With transition-state theory on r²SCAN+rVV10 with PBEsol's prefactor, we obtain for a single Rh adatom at an A step (with a square microfacet) of Pd(111) (remark: this method missed its lab check on barriers; the adatom is metastable, as it's lower once it enters or rearranges the surface; the slab's magnetism may be an artefact; the prefactor is assumed, and may be tenfold off; only a scale, as the barrier is under 3 kT) a single-path rate of adatom descent at the step via atomic exchange at 100 °C of 1.7e+11 s⁻¹, a single-path rate of adatom descent at the step via atomic exchange at 250 °C of 3.5e+11 s⁻¹ and a single-path rate of adatom descent at the step via atomic exchange at 400 °C of 5.3e+11 s⁻¹. With transition-state theory on r²SCAN+rVV10 with RPBE's prefactor, we obtain for Hf adatom at a close-packed Ni(100) step (remark: this method missed its lab check on barriers; the adatom is metastable, as it's lower once it enters or rearranges the surface; the prefactor is assumed, and may be tenfold off) a single-path rate of adatom descent at the step via atomic exchange at 25 °C of 47 s⁻¹, a single-path rate of adatom descent at the step via atomic exchange at 100 °C of 6300 s⁻¹, a single-path rate of adatom descent at the step via atomic exchange at 250 °C of 1.6e+06 s⁻¹ and a single-path rate of adatom descent at the step via atomic exchange at 400 °C of 3.6e+07 s⁻¹. Calculations on a single Ag adatom at an A step (with a square microfacet) of Hf(0001) with transition-state theory on r²SCAN+rVV10 with PBEsol's prefactor (remark: this method missed its lab check on barriers; the slab's magnetism may be an artefact; the prefactor is assumed, and may be tenfold off) yield a single-path rate of adatom descent at the step via atomic exchange at 25 °C of 1.3e-07 s⁻¹, a single-path rate of adatom descent at the step via atomic exchange at 100 °C of 0.00085 s⁻¹, a single-path rate of adatom descent at the step via atomic exchange at 250 °C of 20 s⁻¹ and a single-path rate of adatom descent at the step via atomic exchange at 400 °C of 5200 s⁻¹. With transition-state theory on RPBE with r²SCAN+rVV10's prefactor, we obtain for a single In adatom at an A step (with a square microfacet) of Cu(111) (remark: the same calculation in r2SCAN+rVV10 missed its lab check on barriers; the prefactor is assumed, and may be tenfold off) a single-path rate of adatom descent at the step via atomic exchange at 25 °C of 140000 s⁻¹, a single-path rate of adatom descent at the step via atomic exchange at 100 °C of 3.3e+06 s⁻¹, a single-path rate of adatom descent at the step via atomic exchange at 250 °C of 1.2e+08 s⁻¹ and a single-path rate of adatom descent at the step via atomic exchange at 400 °C of 8.6e+08 s⁻¹. Calculations on an adsorbed Mg monomer at a type-B step (triangular microfacet) on Ti(0001) with transition-state theory on PBEsol (remark: the same calculation in r2SCAN+rVV10 missed its lab check on barriers; the program warned about an electronic state; the prefactor is assumed, and may be tenfold off) yield a single-path rate of adatom descent at the step via atomic exchange at 25 °C of 320 s⁻¹, a single-path rate of adatom descent at the step via atomic exchange at 100 °C of 32000 s⁻¹, a single-path rate of adatom descent at the step via atomic exchange at 250 °C of 6e+06 s⁻¹ and a single-path rate of adatom descent at the step via atomic exchange at 400 °C of 1.1e+08 s⁻¹.